Simulation summary

trigonal TlBeSbCl<sub>6</sub> in P3, ultrathin sheet, thickness 1 layer by DFT-HSE06 (remark: doubtful) -> harmonic mean of the directional hole effective masses 2.365 m_e
spinel Ga<sub>2</sub>ZnO<sub>4</sub>, Na<sub>Zn</sub>, 1 out of 8 by optB86b-vdW (remark: doubtful: it includes the strain energy of another functional's geometry) -> substitution energy 2.0 eV